Within LAK on r2SCAN geometries, a Zn atom (bonded to 5 O; to 4 O without the defect; 2.89 Å from the defect) at interstitial H (charge +1; as a hydroxyl; nearest metals Zn at 2.5 Å, In at 2.6 Å, Zn at 2.6 Å, Ga at 2.7 Å and Zn at 2.9 Å) in amorphous InGaZnO4 of low density (5.53 g/cm³) (remark: such values missed their lab check; a learned potential made the glass; the structure isn't a minimum in HSE06; includes a lasting rearrangement of the glass; the sign means little, as η is near 1) is found to have a ⁶⁷Zn NQCC (C_Q) of -19.9 MHz.